NaTlThCl₆ (P3̄1c, trigonal) was studied in r2SCAN+rVV10, where its electron density of states mass equals 26 m_e, its effective density of conduction states at 300 K equals 3.3e+21 per cm³, its distance to the next conduction band equals 0.00 eV, its hole mass equals 1.0 m_e, its hole density of states mass equals 0.96 m_e and its effective density of valence states at 300 K equals 2.4e+19 per cm³. Tl₂TiI₂Cl₄ (I4/mmm, tetragonal) was studied in r2SCAN+rVV10, where its mean electron effective mass equals 2.70 m_e. Within r2SCAN, SrPtCu₂ (R3m, rhombohedral) is found to have a states at the Fermi level per eV per atom of its element (Sr 4d) of 0.36, a states at the Fermi level per eV per atom of its element (Pt 5d) of 0.26 and a states at the Fermi level per eV per atom of its element (Cu 3d) of 0.12. CsZnI₃ (Cmc2₁, orthorhombic) was studied in r2SCAN+rVV10, where its electron density of states mass equals 0.49 m_e, its effective density of conduction states at 300 K equals 8.6e+18 per cm³, its distance to the next conduction band equals 0.00 eV, its hole mass equals 1.7 m_e, its hole density of states mass equals 2.0 m_e and its effective density of valence states at 300 K equals 7e+19 per cm³. Within r2SCAN, BaYAuSi₃ (Fmmm, orthorhombic) is found to have a reflectance (450 nm) of 46 %, a reflectance (550 nm) of 48 %, a reflectance (633 nm) of 45 % and a reflectance (650 nm) of 45 %. Sc5Cu2Bi (I4/mcm) was studied in r2SCAN, where its states at the Fermi level equals 1.04 per eV per atom. Within r2SCAN, MoCrCoIr (Pmmm, orthorhombic) is found to have a nearest neighbours (Co–Ir) of 2.63 Å and a nearest neighbours (Mo–Cr) of 2.63 Å. HfTiFe2Ir2Al2 (P-4m2) was studied in r2SCAN, where its energy above hull equals 33 meV/atom, its cohesive energy equals 5.97 eV/atom, its density equals 11.65 g/cm³ and its formation energy with spin-orbit coupling equals -0.741 eV/atom.